Calculated properties

ditantalum carbide (Ta$_{2}$C) (P-3m1), vacancy-assisted Zn migration, substitutional on the Ta site, paired with a Ta vacancy, chemical potentials limited by the elemental phases or spontaneous vacancy formation, competing compounds neglected; PBEsol on r2SCAN geometries (remark: the same calculation in r2SCAN missed its lab check; diffusion in real samples may be far faster); Q with thermal equilibrium vacancies (Ta-rich limit) 8.42 eV; Q with thermal equilibrium vacancies (C-rich limit) 7.42 eV
amorphous indium gallium zinc oxide with an atomic ratio of In:Ga:Zn = 1:4:1, O atom (of a hydroxyl; neighbours Ga at 1.87 Å (which has 4 O), In at 2.25 Å (6 O); H at 0.971 Å; 0.97 Å from the defect) at interstitial H (charge +1; as a hydroxyl; nearest metals Ga at 2.3 Å, In at 2.8 Å, Ga at 3.0 Å, Zn at 3.1 Å and Ga at 3.2 Å), convolved with a 1 eV broadening function, energies calibrated on the observed peak of ZnO; r2SCAN with a full core hole (remark: not checked against measurements; a learned potential made the glass; includes a lasting rearrangement of the glass); O K-edge σ$_{abs}$ at peak 1 of 2 1.57 Mb; O K-edge absorption cross section at the 2nd of 2 peaks 1.01 Mb
bare Al(111) surface, band of the symmetric Si-C stretch of CH3 bonded to Si (one mode per cell) at the reacting site before the step SiMe3* → SiMe2* + Me* (earlier: SiMe3(NMe2) dissociates at its bond to NMe2), lateral cell size 1.1 nm²; r2SCAN+rVV10 (remark: not checked against measurements); infrared intensity per cell for polarization perpendicular to the surface 7.1 km/mol
carborundum (SiC) (P6$_{3}$mc), carbon recoil atom, 4H, one of the symmetry-inequivalent sites, CN = 4 (Si), 192-atom box, 0 K, E$_{PKA}$ = 22.6 eV, directed away from a NN ~3° off the bond line, 68° to the closest NN direction, 112° to c, impact parameter b = 1.6 Å for Si at 3.2 Å downrange, single run; r2SCAN molecular dynamics; excess potential energy over the defect-free crystal at t = 270.06 fs 15.63 eV
corundum (aluminium oxide), Ir interstitial (Ir$_{i}$), charge -2, spin 1/2, about C1 symmetry, nucleus: Ir with 4 Al at 2.21 to 2.53 Å and 4 O at 2.28 to 2.51 Å, part of the defect and with the most spin; DD-PBE0 on HSE06 geometries (remark: transition-metal guests' couplings missed their lab check; a lower, rearranged state exists; the orbital term is left out, and may be large; the isotropic part lacks core polarization); anisotropic ¹⁹³Ir hyperfine constant b (A∥ = a + 2b) 9.09 MHz
gaseous MnCp(CO)(SMe2), name: carbonyl(cyclopentadienyl)(dimethyl sulfide)manganese; binary-encounter-Bethe (BEB) theory on Hartree-Fock orbitals with an ωB97M-V threshold (remark: not checked against measurements); total EI cross section (8 eV) 0.344 Å²; total EI cross section (10 eV) 1.02 Å²; total EI cross section (12 eV) 2.11 Å²; total EI cross section (15 eV) 4.01 Å²; total EI cross section (20 eV) 8.74 Å²; total EI cross section (30 eV) 16.4 Å²
Al(CH$_{3}$)$_{2}$Cl(ad) → Al(CH$_{3}$)$_{2}$(ad) + Cl(ad) on Al/Co-terminated CoAl(110) precovered with 14.3 × 10¹⁴ Al atoms/cm², simulation cell of 0.91 nm² in the surface plane; optB88-vdW//rev-vdW-DF2 (remark: the same calculation in rev-vdW-DF2 missed its lab check on clean surfaces' barriers; an adsorbed state may be short-lived; further bonds break past the saddle); reverse activation energy relative to the separately adsorbed products 0.07 eV
C on Si's site near the interface of SiO2 on 4H-SiC(1-100), 0.3 Å into the 4H-SiC from interface 2, at a site bonded to 3 C + 1 O; DFT-r2SCAN (remark: one site in one model; includes a wider rearrangement of the stack; the same calculation in HSE06 missed its lab check); defect level (+2/0) above E$_{V}$ of 4H-SiC 0.24 eV